Computed values

With r²SCAN+rVV10, we obtain for orthorhombic Ba$_{2}$MnS$_{3}$ (Cmcm) an electron density of states mass of 0.62 m_e, an effective density of conduction states at 300 K of 1.2e+19 per cm³, a distance to the next conduction band of its spin of 0.34 eV, a hole mass of 2.9 m_e, a hole density of states mass of 4.5 m_e and an effective density of valence states at 300 K of 2.4e+20 per cm³. With r2SCAN, we obtain for triclinic Cd$_{4}$Te$_{3}$O$_{11}$(TeO$_{3}$) (P$\bar{1}$) an electron density of states mass of 0.93 m_e, an effective density of conduction states at 300 K of 2.2e+19 per cm³, a distance to the next conduction band of 0.73 eV, a hole mass of 5.5 m_e, a hole density of states mass of 5.7 m_e and an effective density of valence states at 300 K of 3.5e+20 per cm³. Calculations on rhombohedral Na$_{2}$MgMn$_{2}$O$_{6}$ (R$\bar{3}$) with r²SCAN+U yield an electron density of states mass of 6.2 m_e, an effective density of conduction states at 300 K of 3.9e+20 per cm³, a distance to the next conduction band of its spin of 0.29 eV, a distance to the conduction bottom of the other spin of 0.83 eV, a hole mass of 10 m_e and a hole density of states mass of 10 m_e. With r2SCAN, we obtain for monoclinic CaAgF$_{6}$ (C2/m) an electron density of states mass of 3.3 m_e, an effective density of conduction states at 300 K of 1.5e+20 per cm³, a distance to the next conduction band of its spin of 0.31 eV, a hole mass of 3.5 m_e, a hole density of states mass of 11 m_e and an effective density of valence states at 300 K of 9.6e+20 per cm³. With r²SCAN+rVV10, we obtain for K3Ce2TmS6 (C2/m) an electron density of states mass of 2.7 m_e, an effective density of conduction states at 300 K of 1.1e+20 per cm³, a distance to the next conduction band of its spin of 0.00 eV, a hole density of states mass of 19 m_e, an effective density of valence states at 300 K of 2.1e+21 per cm³ and a distance to the next valence band of its spin of 0.00 eV. With r2SCAN, we obtain for AgV2F11 (I4/mcm) an electron density of states mass of 27 m_e, an effective density of conduction states at 300 K of 3.6e+21 per cm³, a distance to the next conduction band of 0.00 eV, a hole mass of 16 m_e, a hole density of states mass of 13 m_e and an effective density of valence states at 300 K of 1.2e+21 per cm³. With r²SCAN+U, we obtain for SrNi2(AsO4)2·2H2O (C2/m) an electron density of states mass of 0.43 m_e, an effective density of conduction states at 300 K of 7.2e+18 per cm³, a distance to the next conduction band of its spin of 0.27 eV, a hole mass of 4.7 m_e, a hole density of states mass of 3.8 m_e and an effective density of valence states at 300 K of 1.8e+20 per cm³. Calculations on tetragonal FrNa$_{2}$NbO$_{4}$ (I$\bar{4}$2m) with r2SCAN yield an electron density of states mass of 0.56 m_e, an effective density of conduction states at 300 K of 1.1e+19 per cm³, a distance to the next conduction band of 1.71 eV, a hole mass of 2.6 m_e, a hole density of states mass of 7.5 m_e and an effective density of valence states at 300 K of 5.2e+20 per cm³. With r²SCAN+rVV10, we obtain for monoclinic K$_{2}$HgSnS$_{4}$ (C2) an electron density of states mass of 0.40 m_e, an effective density of conduction states at 300 K of 6.4e+18 per cm³, a distance to the next conduction band of 1.15 eV, a hole mass of 1.6 m_e, a hole density of states mass of 1.6 m_e and an effective density of valence states at 300 K of 5.1e+19 per cm³. Calculations on orthorhombic Sr$_{2}$MgTe$_{3}$ (Pnma) with r²SCAN+rVV10 yield an electron density of states mass of 0.44 m_e, an effective density of conduction states at 300 K of 7.3e+18 per cm³, a distance to the next conduction band of 0.10 eV, a hole mass of 0.95 m_e, a hole density of states mass of 0.96 m_e and an effective density of valence states at 300 K of 2.4e+19 per cm³. Calculations on GeSi2H (P-3m1) with r²SCAN+rVV10 yield an electron density of states mass of 2.0 m_e, an effective density of conduction states at 300 K of 7.2e+19 per cm³, a distance to the next conduction band of 0.18 eV, a hole mass of 0.44 m_e, a hole density of states mass of 1.4 m_e and an effective density of valence states at 300 K of 4e+19 per cm³. With r2SCAN, we obtain for AgCrZrS4 (Imma) an electron density of states mass of 0.56 m_e, an effective density of conduction states at 300 K of 1.1e+19 per cm³, a distance to the next conduction band of its spin of 0.02 eV, a hole mass of 0.99 m_e, a hole density of states mass of 1.3 m_e and an effective density of valence states at 300 K of 3.8e+19 per cm³. With r2SCAN, we obtain for orthorhombic Mg$_{2}$PaNpO$_{8}$ (Cmmm) an electron density of states mass of 23 m_e, an effective density of conduction states at 300 K of 2.8e+21 per cm³, a distance to the next conduction band of 0.54 eV, a hole mass of 1.5 m_e, a hole density of states mass of 6.4 m_e and an effective density of valence states at 300 K of 4e+20 per cm³. Calculations on monoclinic CsKBeBr$_{4}$ (P2$_{1}$/m) with r²SCAN+rVV10 yield an electron density of states mass of 0.34 m_e, an effective density of conduction states at 300 K of 5.1e+18 per cm³, a distance to the next conduction band of 0.99 eV, a hole mass of 2.1 m_e, a hole density of states mass of 4.6 m_e and an effective density of valence states at 300 K of 2.5e+20 per cm³. Calculations on tetragonal PrNd$_{4}$N$_{5}$ (I4) with r2SCAN yield an electron density of states mass of 0.18 m_e, an effective density of conduction states at 300 K of 1.9e+18 per cm³, a distance to the next conduction band of 1.30 eV, a hole mass of 0.54 m_e, a hole density of states mass of 1.5 m_e and an effective density of valence states at 300 K of 4.7e+19 per cm³. With r2SCAN, we obtain for trigonal LiAcSbH (P3m1) an electron density of states mass of 0.35 m_e, an effective density of conduction states at 300 K of 5.1e+18 per cm³, a distance to the next conduction band of 1.59 eV, a hole mass of 1.4 m_e, a hole density of states mass of 1.4 m_e and an effective density of valence states at 300 K of 4.2e+19 per cm³. With r²SCAN+rVV10, we obtain for Ca2MgBiSb (Cmc21) an electron density of states mass of 0.46 m_e, an effective density of conduction states at 300 K of 7.7e+18 per cm³, a distance to the next conduction band of 1.20 eV, a hole mass of 0.27 m_e, a hole density of states mass of 0.35 m_e and an effective density of valence states at 300 K of 5.2e+18 per cm³. With r²SCAN+rVV10, we obtain for orthorhombic SrErCuTe$_{3}$ (Cmcm) an electron density of states mass of 0.62 m_e, an effective density of conduction states at 300 K of 1.2e+19 per cm³, a distance to the next conduction band of 0.32 eV, a hole mass of 0.54 m_e, a hole density of states mass of 0.73 m_e and an effective density of valence states at 300 K of 1.6e+19 per cm³. Calculations on rhombohedral NaYIn$_{4}$S$_{8}$ (R3m) with r2SCAN yield an electron density of states mass of 0.16 m_e, an effective density of conduction states at 300 K of 1.5e+18 per cm³, a distance to the next conduction band of 1.08 eV, a hole mass of 2.5 m_e, a hole density of states mass of 12 m_e and an effective density of valence states at 300 K of 1.1e+21 per cm³. Calculations on CsLiInBr3 (P21/m) with r²SCAN+rVV10 yield an electron density of states mass of 1.1 m_e, an effective density of conduction states at 300 K of 2.9e+19 per cm³, a distance to the next conduction band of 0.58 eV, a hole mass of 8.9 m_e, a hole density of states mass of 8.9 m_e and an effective density of valence states at 300 K of 6.6e+20 per cm³. With r2SCAN, we obtain for orthorhombic LiCuNpS$_{3}$ (Cmcm) an electron density of states mass of 11 m_e, an effective density of conduction states at 300 K of 9.2e+20 per cm³, a distance to the next conduction band of its spin of 0.01 eV, a hole mass of 4.8 m_e, a hole density of states mass of 6.7 m_e and an effective density of valence states at 300 K of 4.4e+20 per cm³. With r2SCAN, we obtain for rhombohedral La$_{2}$MgTiO$_{6}$ (R$\bar{3}$) an electron density of states mass of 7.4 m_e, an effective density of conduction states at 300 K of 5e+20 per cm³, a distance to the next conduction band of 0.09 eV, a hole mass of 1.6 m_e, a hole density of states mass of 1.8 m_e and an effective density of valence states at 300 K of 6e+19 per cm³. With r²SCAN+U, we obtain for monoclinic K$_{2}$Fe$_{3}$(P$_{2}$O$_{7}$)$_{2}$·2H$_{2}$O (P2$_{1}$/c) an electron density of states mass of 12 m_e, an effective density of conduction states at 300 K of 1.1e+21 per cm³, a distance to the next conduction band of its spin of 0.10 eV, a hole density of states mass of 22 m_e, an effective density of valence states at 300 K of 2.6e+21 per cm³ and a distance to the next valence band of its spin of 0.10 eV. With r²SCAN+rVV10, we obtain for tetragonal Rb$_{2}$TiCl$_{5}$F (I4mm) an electron density of states mass of 4.3 m_e, an effective density of conduction states at 300 K of 2.2e+20 per cm³, a distance to the next conduction band of 0.28 eV, a hole mass of 2.0 m_e, a hole density of states mass of 4.6 m_e and an effective density of valence states at 300 K of 2.5e+20 per cm³.